formula, case, method, remark, result
the reaction HI* → H* + I* on Ru(0001) precovered with 0.6 cymene per nm², "1.59 nm² cell, cymene: p-cymene", rev-vdW-DF2, "this method missed its lab check on clean surfaces' barriers; an adsorbed state may be short-lived; the path may rise further; only an estimate, as no saddle converged", "ETS − EIS, with the adsorbed reactant as initial state 0.25 eV"
the reaction Ir(hfac)(CO)2* → Ir(CF3C(O)CC(CF3)O)(CO)2* + H* on Ir(211) precovered with 5.5 H per nm², "1.82 nm² cell, hfac: hexafluoroacetylacetonate", optB88-vdW//rev-vdW-DF2, the same calculation in rev-vdW-DF2 missed its lab check on clean surfaces' barriers, "ETS − EIS, with the adsorbed reactant as initial state 1.39 eV; Ea,app (from the gas-phase reactant) -1.40 eV; TS energy shift, covered minus clean surface, gas-referenced 1.08 eV"
surface reaction Rh(CH2CHCH2)(CO)2_ads → Rh(CO)2_ads + CH2CHCH2_ads over Rh(100), -, rev-vdW-DF2, this method missed its lab check; it probably has a faster way to split, "ETS − EIS, with the adsorbed reactant as initial state 0.24 eV; Ea,app (from the gas-phase reactant) -3.49 eV"
the reaction SiH(CH3)3* → Si(CH3)3* + H* on Mo(110) precovered with 10.7 F per nm², 1.12 nm² cell, rev-vdW-DF2, "this method missed its lab check on clean surfaces' barriers; the layer rearranges into a higher form than its reference, and a lower one may exist; the layer has a lower arrangement that the search missed", "ETS − EIS, with the adsorbed reactant as initial state 0.20 eV"